First-principles data

According to HISS, interstitial H next to interstitial H in monoclinic HfO2 (space group P21/c) (net spin 0 μB at charge +2 and 1 μB at charge +1) (remark: one charge is never the lowest (negative U); the pair isn't bound at some charges; from an extrapolated curve; such values missed their lab check) has a lattice relaxation energy in charge state +1, starting from the relaxed structure of charge state +2 of 0.86 eV and a Huang–Rhys S of the final charge state +1 after a vertical transition at the geometry of charge state +2 of 22.
At the HSE06 level, Ge on N's site in beta-Si3N4 (space group P63/m) (on the N site with 3 Si neighbours at a mean 1.73 Å, net spin 1 μB at charge 0 and 0 μB at charge -1, in a metastable form at charge -1) (remark: one charge is never the lowest (negative U); such values missed their lab check) shows a lattice relaxation energy in charge state 0, starting from the relaxed structure of charge state -1 of 0.72 eV, a Huang–Rhys S of the final charge state 0 after a vertical transition at the geometry of charge state -1 of 9.1, an effective phonon energy ħΩ in charge state 0, along the 0/-1 configuration coordinate of 69 meV, a lattice relaxation energy in charge state -1, starting from the relaxed structure of charge state 0 of 0.73 eV, a Huang–Rhys S of the final charge state -1 after a vertical transition at the geometry of charge state 0 of 9.1 and an effective phonon energy ħΩ in charge state -1, along the 0/-1 configuration coordinate of 70 meV.
At the HISS level, Se on O's site in α-quartz SiO2 (space group P3221) (net spin 1 μB at charge +1 and 0 μB at charge 0) (remark: such values missed their lab check) shows a lattice relaxation energy in charge state +1, starting from the relaxed structure of charge state 0 of 1.05 eV, a Huang–Rhys S of the final charge state +1 after a vertical transition at the geometry of charge state 0 of 20, an effective phonon energy ħΩ in charge state +1, along the +1/0 configuration coordinate of 43 meV, a lattice relaxation energy in charge state 0, starting from the relaxed structure of charge state +1 of 1.08 eV, a Huang–Rhys S of the final charge state 0 after a vertical transition at the geometry of charge state +1 of 19 and an effective phonon energy ħΩ in charge state 0, along the +1/0 configuration coordinate of 46 meV.
At the r2SCAN level, the H_i–Fe_i complex in Si (net spin moment: 2 μB for charge +1, 3 μB for charge 0, metastable defect configuration for charge +1) (remark: the spin is unsure; such values missed their lab check) shows a lattice relaxation energy in charge state +1, starting from the relaxed structure of charge state 0 of 0.06 eV, a Huang–Rhys S of the final charge state +1 after a vertical transition at the geometry of charge state 0 of 2.8, an effective phonon energy ħΩ in charge state +1, along the +1/0 configuration coordinate of 23 meV, a lattice relaxation energy in charge state 0, starting from the relaxed structure of charge state +1 of 0.07 eV, a Huang–Rhys S of the final charge state 0 after a vertical transition at the geometry of charge state +1 of 2.9 and an effective phonon energy ħΩ in charge state 0, along the +1/0 configuration coordinate of 24 meV.